DFT results

compound, symmetry, functional, calculated E_g^SOC [eV]
cubic ordered Hg₀.₈₇₅Cd₀.₁₂₅Ga₂O₄, P4̄3m, HSE06, 2.28